compound & symmetry & case & theory & remark & result & experiment \\
\hline
Zr2CoNiPb2 & P-4m2 & - & r2SCAN+rVV10 & - & ΔH$_f$ -0.4 eV/atom & - \\
kesterite-type copper cadmium tin selenide & - & - & GAM & - & ΔH$_f$ -0.3 eV/atom & - \\
barium zinc tungstate & No. 166 & - & HSE06 & - & ΔH$_f$ -2.5 eV/atom & - \\
Au2InGa2 & P63/mmc & +3% uniaxial strain along [0001] & r²SCAN & - & V/N 20 Å3/atom & - \\
Ba$_2$LuO$_6$W & No. 225 & - & PBEsol & - & electronic density of states near the Fermi level (within about 0.2 eV) 0.278 states/eV per atom & - \\
AlCa$_2$O$_6$Sb & No. 225 & - & PBE0@PBE & - & theoretical lowest direct bandgap 5.300 eV & - \\
ordered Ba$_{0.5}$Ca$_{1.5}$Rh$_3$Cu & No. 160 & -1.2% axial strain in the [0001] direction & MACE-MPA-0 (machine-learned potential) & - & V/N 19 Å3/atom & - \\
Lu2TeS & R3m & - & PET-OMat-S (machine-learned potential) & - & V/N 23 Å3/atom & - \\
BaSP2O8 & C2/m & - & r²SCAN & doubtful & CBM effective mass 1.02 m_0 & - \\
BiSc$_5$ & No. 65 & - & PBEsol & - & ΔH$_f$ -0.3 eV/atom & - \\
AgCl$_6$CoRb$_2$ & No. 164 & - & PBEsol & - & a 6.839 Å; unit-cell edge length c 6.525 Å; mass per unit volume 3.458 g/cc; average distance from each atom to its closest neighbor 2.511 Å & - \\
C$_8$H$_{26}$Al$_2$N$_4$ & No. 2 & under 4.5 GPa & LDA & - & CBM effective mass 1.40 m_0 & - \\
C$_6$CoCs$_2$N$_6$Na & No. 225 & - & GLLB-SC & - & CBM effective mass 6.61 m_0 & - \\
ordered In$_{0.4}$Ga$_{0.2}$Al$_{0.4}$P & No. 119 & - & PBEsol & doubtful & CBM effective mass 0.26 m_0 & - \\
ordered AgAlS$_{1.5}$Te$_{0.5}$ & No. 5 & +1.6% axial strain in the [001] direction & r²SCAN & doubtful & directional harmonic mean hole mass ⟨1/m$_h$*⟩⁻¹ 1.290 m_0 & - \\
SrCaTi4O10 & P1 & - & r²SCAN & - & V/N 13 Å3/atom & - \\
As$_4$CdCuGe$_2$ & No. 82 & - & WC & doubtful: the average over energy may be far from the value at the Fermi level itself, and can even change the other way & electronic density of states near the Fermi level (within about 0.2 eV) 0.460 states/eV per atom & - \\
Ru2NiAl4 & R-3m & - & MACE-MPA-0 (machine-learned potential) & - & bulk modulus B$_0$ 163 GPa & - \\
Co$_2$NiRu & No. 8 & under biaxial strain of +3% in the (010) plane & PBEsol & - & net spin moment 0.9 μB per atom & - \\
As$_2$Ga$_5$N$_3$ & No. 160 & - & PBEsol & - & ΔH$_f$ -0.2 eV/atom & - \\
2H delafossite CuO$_2$Y & - & under biaxial strain of +2.4% in the (10-10) plane & HSE06 & - & CBM effective mass 0.68 m_0 & - \\
6H-zinc sulfide & - & - & r²SCAN & - & directional harmonic mean hole mass ⟨1/m$_h$*⟩⁻¹ 0.440 m_0 & ZnS (phase not stated): hole mass 0.58 m_e (300 K, zincblende and wurtzite not distinguished) \\
Au$_6$CdMn & No. 12 & - & LDA & - & net spin moment 0.5 μB per atom & - \\
AlFe$_5$Ni$_6$ & No. 71 & - & BLYP & - & net spin moment 1.3 μB per atom & - \\
Co4Cu & R-3m & - & MACE-MPA-0 (machine-learned potential) & without LO-TO splitting & ω$_{max}$(Γ) 240 1/cm & - \\
CdPSSc & No. 160 & - & B3LYP & - & V/N 27 Å3/atom & - \\
O$_6$SbYZr & No. 162 & - & LDA & - & CBM effective mass 0.56 m_0 & - \\
La$_3$NOS$_2$ & No. 12 & - & PBEsol & - & CBM effective mass 0.97 m_0 & - \\
Te2Se & P63mc & +3% uniaxial strain along [0001] & rev-vdW-DF2 & - & CBM effective mass 0.09 m_0 & - \\
B$_2$CdF$_2$O$_3$ & No. 157 & - & HSE06 & - & theoretical electronic band gap 4.8 eV & - \\
B$_2$FeIrLu & No. 119 & - & LDA & - & electronic density of states near the Fermi level (within about 0.2 eV) 0.668 states/eV per atom & - \\
CoHfSi$_2$Ta & No. 119 & - & HSE06 & doubtful: it includes the strain energy of another functional's geometry & ΔH$_f$ -0.1 eV/atom & - \\